ZrMo2C (P63/mmc) was studied in SCAN+rVV10, where its D(E) averaged from about 0.2 eV below to about 0.2 eV above EF equals 0.693 states/eV per atom.

RhSn2 (I4/mcm) (ε_biax = -1% in the (001) plane) was studied in AM05, where its D(E) averaged from about 0.2 eV below to about 0.2 eV above EF equals 0.398 states/eV per atom, its total energy per atom referenced to zero strain equals 3.100 meV per atom and its mean in-plane stress (negative in compression) equals -2.505 GPa.

Pb7Si (R3m) was studied in r2SCAN, where its D(E) averaged from about 0.2 eV below to about 0.2 eV above EF equals 0.258 states/eV per atom.

Within vdW-DF3-opt2, Sc3GeO (Pm-3m) (constrained to the Sc3SnO lattice) is found to have a D(E) averaged from about 0.2 eV below to about 0.2 eV above EF of 1.014 states/eV per atom.

NbMoSe3Te (P3m1) was studied in HSE06, where its D(E) averaged from about 0.2 eV below to about 0.2 eV above EF equals 0.089 states/eV per atom, its electron spin polarization in an energy window around EF equals -49.83 % and its maximum local spin moment equals 0.601 μB.

Zr2InMg (P4/mmm) was studied in r²SCAN+SOC, where its D(E) averaged from about 0.2 eV below to about 0.2 eV above EF equals 0.840 states/eV per atom and its mean Fermi velocity ⟨vF⟩ equals 3.418 10⁵ m/s.

Within WC, LiAuTe (F-43m) is found to have a D(E) averaged from about 0.2 eV below to about 0.2 eV above EF of 0.062 states/eV per atom.

dititanium carbide (Ti2C) (P-3m1) was studied in OFR2, where its D(E) averaged from about 0.2 eV below to about 0.2 eV above EF equals 0.755 states/eV per atom and its mean Fermi velocity ⟨vF⟩ equals 2.521 10⁵ m/s.

La2Au3Ga (Pmm2) (constrained to the Sr2Au3Ga lattice) was studied in r2SCAN, where its D(E) averaged from about 0.2 eV below to about 0.2 eV above EF equals 0.638 states/eV per atom.

Within PBEsol, Sc2SiTe (R-3m) is found to have a D(E) averaged from about 0.2 eV below to about 0.2 eV above EF of 0.220 states/eV per atom, a mean Fermi velocity ⟨vF⟩ of 5.718 10⁵ m/s, a G_VRH of 40.57 GPa, an isotropic Young's modulus in the Voigt–Reuss–Hill (VRH) scheme of 103.0 GPa, an elastic tensor component C11 of 121.5 GPa and an elastic tensor component C12 of 43.14 GPa.

Y2PBi (P4/nmm) was studied in HSE06, where its D(E) averaged from about 0.2 eV below to about 0.2 eV above EF equals 0.137 states/eV per atom.

Within vdW-DF3-opt2, IrSnSe4 (C2/m) is found to have a D(E) averaged from about 0.2 eV below to about 0.2 eV above EF of 0.664 states/eV per atom.